| compound | case | theory | remark | log10(k_1/s⁻¹), forward step, T = 200 °C | log10(k_1/s⁻¹), forward step, T = 300 °C | log10(k_1/s⁻¹), forward step, T = 400 °C |
|---|---|---|---|---|---|---|
| reaction IrCp(CO)2* → Ir(CO)2* + (Cp)* on Ir(211) precovered with 7.7 CO per nm² | A = 1.82 nm² | harmonic transition-state theory on rev-vdW-DF2 | this method missed its lab check on clean surfaces' barriers; an adsorbate's ring lies on the surface, and has nearly left its metal; an adsorbed state may be short-lived; the saddle has no imaginary mode on a rigid slab; may be too fast, as any rise to the separated fragments isn't counted | 12.3 | 12.4 | 12.5 |